First-principles data

crystal, symmetry, system, method, directionally averaged tensile surface stress [N/m]
CsCl-type RhGa(1 1 0) surface, -, "outermost layer RhGa, subsurface RhGa", r2SCAN, 4.6
DyAl3 intermetallic, R-3m, "(0001)-oriented surface, outermost layer Dy, subsurface 3 Al", r2SCAN, 2.0
V6CoGa, Pm-3, "(110) surface, ending in half a plane of V over 2 V and CoGa", r2SCAN, 1.2
CdZnS2, P-4m2, "(001) surface, ending in half a plane of Cd over S", r2SCAN, -0.2